Computed values

Task: estimate the HSE06 result for the neutral point defect Vac_Sn in Hf4AuSnN2 in P-6m2 (32-atom cell, from the pure elements) (remark: doubtful: it includes the strain energy of another functional's geometry).
Answer: E_form 1.7 eV

Task: estimate the PET-MAD-S 1.6 (machine-learned potential) result for the neutral point defect Ti_Au in Ti3AuH3 in Pm-3n (28-atom cell, from the pure elements).
Answer: E_form 1.4 eV

Q: What does rVV10 give for a nanosheet of Al2S2Se in C2/m (4 layers)?
A: The me* is 0.75 m_0.

Q: What does WC give for the neutral point defect Vac_Sb in Pd3Sb2S2 in I213 (28-atom cell, from the pure elements) (remark: doubtful: it includes the strain energy of another functional's geometry)?
A: The E_form is 1.1 eV.

Q: What does r²SCAN give for the VWMoGe6 (100) surface in Fmm2 (7.0 Å film)?
A: The total magnetic moment per atom is 0.3 μB/atom.

Task: estimate the HISS result for Al substituting for Zn in In2MnZnF6 in Fm-3m (1 in 4) (remark: doubtful: the moment doesn't fit the electron count, so bands are partly filled on this k-mesh).
Answer: computed widest gap in the density of states around EF 3.901 eV, computed energy gap between occupied and unoccupied states 0.000 eV, net spin magnetic moment per cell 19.75 μB and largest local magnetic moment (spin contribution) 4.492 μB

Task: estimate the r²SCAN result for the neutral point defect Vac_S (site 5 of 5) in Hf2Zr2TaS10 in P-3m1 (45-atom cell).
Answer: average DOS within approximately ±0.4 eV of the Fermi level 0.353 states/eV per atom

Task: estimate the r2SCAN+rVV10 result for a neutral Ca vacancy in CaYRh2 in P4/mmm (32-atom cell).
Answer: average DOS within approximately ±0.4 eV of the Fermi level 0.452 states/eV per atom

Q: What does PET-OMat-S (machine-learned potential) give for the (010) surface of Mg2Pd3Zn4 in C2/m (7.8 Å film)?
A: The surface energy per unit area is 1.1 J/m^2.

Q: What does optB88-vdW give for the Mg4CuZn (100) surface in I422 (6.5 Å film) (remark: doubtful)?
A: The average DOS within approximately ±0.2 eV of the Fermi level is 0.402 states/eV per atom.

Q: What does PET-OMat-S (machine-learned potential) give for the point defect Al_Ge (site 1 of 2) in Hf3Ge3N8 in C2 (1 in 6)?
A: The ΔE_sub is -1.8 eV.

Q: What does r²SCAN give for the neutral point defect Nb_Y in YNbO4 in P2/c (24-atom cell, from the pure elements)?
A: The E_form is 5.3 eV.